When Mg8N4HF3 (R-3m) is calculated with PBEsol (remark: doubtful: the cell and its end members may not have kept one structure), the energy of mixing from Mg2NF and Mg2NH in the Fd-3m structure is 2.671 meV/atom.